ZnZrO3 (space group R3c); PET-OMat-S (machine-learned potential) (remark: without LO-TO splitting); top zone-centre optical mode 712 cm-1
monoclinic Pb3GeTeSSe2 (space group C2/m), at the lattice parameters of Pb3SnTeSSe2; HSE06; computed electronic band gap 0.84 eV
tetragonal TiFe2Cd (space group P4/mmm); r2SCAN+SOC (remark: doubtful); magnetic moment per atom 0.94 μB/atom
rhombohedral Al3SbO7 (space group R3m), at the lattice parameters of Al3PO7; r2SCAN; conduction-band effective mass 0.56 m₀